Simulation summary

Formula & Space group & Case & Theory & Remark & Enthalpy of formation [eV/atom] & measured \\
\hline
4H-zinc sulfide & - & - & vdW-DF-cx & doubtful: it includes the strain energy of another functional's geometry & -0.83 & ZnS (phase not stated): formation enthalpy = -205.98 kJ/mol, or -1.0674 eV/atom (298.15 K) \\
HfPtP$_2$Cl$_2$ & P2/m & - & MACE-MPA-0 (machine-learned potential) & - & -0.55 & - \\
TaWSe$_2$Te$_2$ & P-6m2 & - & DFT (LDA) & doubtful: it includes the strain energy of another functional's geometry & -0.35 & - \\
GeSi$_2$O$_6$ & C2 & - & RPBE & - & -2.08 & - \\
Ni$_6$CdAlC$_2$ & P4/mmm & - & MACE-MPA-0 (machine-learned potential) & - & -0.11 & - \\
Ge$_2$BC$_2$ & I4/mmm & - & DFT-PBEsol & - & 0.90 & - \\
SnCuPF & P4/mmm & - & DFT-PBE & - & -0.66 & - \\
Ba$_3$SrO$_2$I$_4$ & Cm & - & MACE-MPA-0 (machine-learned potential) & - & -2.33 & - \\
Zn$_4$Te$_3$O & Cm & - & WC & doubtful: it includes the strain energy of another functional's geometry & -0.48 & - \\
RbBaInP$_2$ & P-4m2 & - & DFT (LDA) & doubtful: it includes the strain energy of another functional's geometry & -0.30 & - \\
GeBi$_2$Te$_4$ & I-4m2 & - & PET-OMat-S (machine-learned potential) & - & -0.05 & GeBi2Te4 (R-3m): formation enthalpy = -149.8 kJ/mol (298 K, EMF) \\
Li$_2$PbTiSe$_4$ & Pmm2 & - & DFT-PBEsol & - & -0.92 & - \\
GeHfCSn & R3m & - & PET-OMAD-S (machine-learned potential) & - & 0.31 & - \\
Pb2SnHgTe4 & P4/mmm & - & PET-MAD-S 1.6 (machine-learned potential) & - & -0.33 & - \\
VMo3SeTe7 & - & sheet & rev-vdW-DF2 & - & -0.20 & - \\
BaPd$_2$PAs & P4mm & - & SevenNet-l3i5 (machine-learned potential) & - & -0.82 & - \\